DFT results

Within DFT-PBE, monoclinic Mg₃SnPb₂S₃Se₃ in Cm is found to have a density of 5.492 g/cm³, a mean distance to the nearest neighbour of 2.771 Å, a lattice constant a of 6.969 Å, a lattice constant b of 12.07 Å, a lattice constant c of 7.136 Å and a β of the conventional cell of 109.0 °.
Within DFT-PBE, monoclinic Ga₆PNAs₄ in Cm is found to have a density of 5.031 g/cm³, a mean distance to the nearest neighbour of 2.293 Å, a lattice constant a of 14.49 Å, a lattice constant b of 3.898 Å, a lattice constant c of 9.272 Å and a β of the conventional cell of 105.9 °.